| formula | symmetry | system | theory | electron effective mass m* [mₑ] | measured |
|---|---|---|---|---|---|
| cubic perovskite NaGeI₃ | - | - | TPSS | 0.08 | - |
| SnGe₂SiO₈ | No. 12 | (001) plane strained biaxially by -3% | LDA | 0.32 | - |
| BaO (barium oxide) | No. 129 | - | PBE | 0.76 | BaO (phase not stated): electron mass 0.59 m_e (600 K, Hall mobility) |
| HfSnGe2O8 | Cmm2 | -1.2% biaxial strain in the (010) plane | PBEsol | 0.29 | - |